DFT results

r²SCAN predicts that LaRuAgP2 (space group P4/nmm) (ISPIN = 1) has an E_form of -0.94 eV per atom. r²SCAN gives Ca3Bi2Sb (space group P63/mcm) an E_form of -0.99 eV per atom.